Calculated properties

Compound; Symmetry; Case; Method; Remark; Result
Y2Pt4NiGa3; C222, orthorhombic; substitutional gold impurity at the platinum site (site 2 of 3), 1 in 12; DFT-PBEsol; -; density of states N(E) averaged over approximately E_F ± 0.4 eV 0.548 states/eV per atom
Ag3InGa3 (0001) surface; P6_3/mmc, hexagonal; 4.7 Å film; SG4; doubtful: it includes the strain energy of another functional's geometry; surface formation energy 0.7 J/m2
WSnO4; P213; In substituting for Sn, 1 in 4; DFT-r2SCAN; -; "total magnetic moment per cell 1 μB; largest single-site spin moment (m_max) 0.439 μB"
Pd13Si2; P-1; Bi substituting for Si, 1 in 4; SevenNet-0 (machine-learned potential); -; ΔE_sub 1.6 eV